Computed values

compound; space group; system; method; remark; surface energy [J/m²]
Ni2GeSi; Pmc21; (010) facet, 16.9 Å film; DFT-LDA; doubtful: it includes the strain energy of another functional's geometry; 2.5
Sc4PtNi2Au; R-3m; (10-10) surface, 3.9 Å film; SevenNet-0 (machine-learned potential); -; 1.2